Simulation summary

monoclinic barium bismuthate (C2/m, no. 12), -3% [001] uniaxial strain / DFT (r2SCAN) / strain energy E$_{s}$ 7.386 meV atom⁻¹ / uniaxial stress (tension positive) -4.666 GPa
V$_{2}$TiSrO$_{8}$ (P$\bar{3}$m1, no. 164), (11$\bar{2}$0)-plane biaxial strain: +3.6%, cell clamped out of plane / DFT (r2SCAN) / strain energy E$_{s}$ 18.36 meV atom⁻¹ / mean in-plane stress (negative in compression) 5.461 GPa
Nb2C (P-3m1), +1% biaxial strain in the (11-20) plane / MACE-MPA-0 (machine-learned potential) / strain energy E$_{s}$ 3.341 meV atom⁻¹ / mean in-plane stress (negative in compression) 3.728 GPa
Ga$_{2}$Ti$_{2}$Fe (P4/mbm, no. 127), -1.5% (001) biaxial strain / PET-OMat-S (machine-learned potential) / strain energy E$_{s}$ 3.064 meV atom⁻¹ / mean in-plane stress (negative in compression) -2.289 GPa
ZnCd$_{7}$SeTe$_{7}$ (R3m, no. 160), +1% (0001) biaxial strain / DFT (r2SCAN) / strain energy E$_{s}$ 1.322 meV atom⁻¹ / mean in-plane stress (negative in compression) 0.735 GPa
NbTl$_{2}$O$_{3}$F (I4mm, no. 107), -1% [100] uniaxial strain / DFT (PBEsol) / strain energy E$_{s}$ 0.846 meV atom⁻¹ / uniaxial stress (tension positive) -1.468 GPa
tetragonal Sn4PdNiOs2Ta4 (I-4, No. 82), ε_biax = +3% in the (001) plane, all other strains zero / DFT (PBEsol) / strain energy E$_{s}$ 39.50 meV atom⁻¹ / mean in-plane stress (negative in compression) 10.26 GPa
ZrTiTa12W2 (Fm-3), +2% uniaxial strain along [110] / EAM (force field) / strain energy E$_{s}$ 2.834 meV atom⁻¹ / uniaxial stress (tension positive) 2.495 GPa